First-principles data

[r2SCAN+U] wolframite-type iron orthovanadate: electron density of states mass = 4.4 m_e, effective density of conduction states at 300 K = 2.3e+20 per cm³, distance to the next conduction band of its spin = 0.04 eV, hole mass = 1.9 m_e, hole density of states mass = 3.0 m_e, effective density of valence states at 300 K = 1.3e+20 per cm³
[DFT (r2SCAN)] BaLaCuSi3 (space group Fmmm): field gradient Vzz (Ba) = 7.38 ×10²¹ V/m², field gradient's asymmetry (Ba) = 0.43, quadrupole coupling size (Ba) = 42.1 MHz, highest NQR line (Ba) = 21.7 MHz, field gradient Vzz (La) = 1.65 ×10²¹ V/m², field gradient's asymmetry (La) = 0.96